Ag2HgSiTe4 (Pmn21) | derived from AMSET without the carriers' screening of phonons (r²SCAN's bands fitted to HSE06's, with spin-orbit coupling), and from the phonons' Boltzmann equation (r²SCAN) | dimensionless figure of merit at 600 K, optimized over hole concentration, with the phonon thermal conductivity scaled from 300 K 0.71
CuIn5Te8 (I-4m2, #119), temperature: 300 | derived from AMSET without the carriers' screening of phonons (r²SCAN's bands fitted to HSE06's, with spin-orbit coupling), and from the phonons' Boltzmann equation (r²SCAN+rVV10) | dimensionless figure of merit at 600 K, optimized over hole concentration, with the phonon thermal conductivity scaled from 300 K 0.42
ordered Mg0.25Zn0.75Sb (Pc, #7), temperature: 300 | derived from AMSET without the carriers' screening of phonons (r²SCAN's bands fitted to HSE06's, with spin-orbit coupling), and from the phonons' Boltzmann equation (r²SCAN+rVV10) | dimensionless figure of merit at 600 K, optimized over hole concentration, with the phonon thermal conductivity scaled from 300 K 0.9
Cu2ZnSiTe3S (Cm, #8) | derived from AMSET without the carriers' screening of phonons (r²SCAN's bands fitted to HSE06's, with spin-orbit coupling), and from the phonons' Boltzmann equation (r²SCAN) | dimensionless figure of merit at 600 K, optimized over hole concentration, with the phonon thermal conductivity scaled from 300 K 0.28
YBiTe3 (Fddd, #70), temperature: 600, bands: hse06, carriers: holes, doping: 19 | derived from AMSET without the carriers' screening of phonons (r²SCAN's bands fitted to HSE06's, with spin-orbit coupling), and from the phonons' Boltzmann equation (r²SCAN) | dimensionless figure of merit at 600 K, optimized over hole concentration, with the phonon thermal conductivity scaled from 300 K 0.33
Ag2AuTaTe4 (P-42m, #111), temperature: 300 | derived from AMSET without the carriers' screening of phonons (r²SCAN's bands fitted to HSE06's, with spin-orbit coupling), and from the phonons' Boltzmann equation (r²SCAN+rVV10) | dimensionless figure of merit at 600 K, optimized over hole concentration, with the phonon thermal conductivity scaled from 300 K 0.73
LiZr2RhIrCuSn2 (R3m, #160) | derived from AMSET without the carriers' screening of phonons (r²SCAN's bands fitted to HSE06's, with spin-orbit coupling), and from the phonons' Boltzmann equation (r²SCAN+rVV10) | dimensionless figure of merit at 600 K, optimized over hole concentration, with the phonon thermal conductivity scaled from 300 K 1.63
MoTe2 (molybdenum(IV) telluride) (P6_3/mmc, #194) | derived from AMSET without the carriers' screening of phonons (r²SCAN's bands fitted to HSE06's, with spin-orbit coupling), and from the phonons' Boltzmann equation (r²SCAN+rVV10) | dimensionless figure of merit at 600 K, optimized over hole concentration, with the phonon thermal conductivity scaled from 300 K 0.58
In3AsSe3 (Cm, #8) | derived from AMSET without the carriers' screening of phonons (r²SCAN's bands fitted to HSE06's, with spin-orbit coupling), and from the phonons' Boltzmann equation (r²SCAN+rVV10) | dimensionless figure of merit at 600 K, optimized over hole concentration, with the phonon thermal conductivity scaled from 300 K 0.36
Ca6Sn2NH (Fm-3m, #225), temperature: 600, bands: hse06, carriers: holes, doping: 19 | derived from AMSET without the carriers' screening of phonons (r²SCAN's bands fitted to HSE06's, with spin-orbit coupling), and from the phonons' Boltzmann equation (r²SCAN) | dimensionless figure of merit at 600 K, optimized over hole concentration, with the phonon thermal conductivity scaled from 300 K 0.59
FeSi-type ruthenium monosilicide | derived from AMSET without the carriers' screening of phonons (r²SCAN's bands fitted to HSE06's, with spin-orbit coupling), and from the phonons' Boltzmann equation (r²SCAN) | dimensionless figure of merit at 600 K, optimized over hole concentration, with the phonon thermal conductivity scaled from 300 K 0.61
AuAlSiTe4 (I-4, #82), temperature: 300 | derived from AMSET without the carriers' screening of phonons (r²SCAN's bands fitted to HSE06's, with spin-orbit coupling), and from the phonons' Boltzmann equation (r²SCAN+rVV10) | dimensionless figure of merit at 600 K, optimized over hole concentration, with the phonon thermal conductivity scaled from 300 K 0.7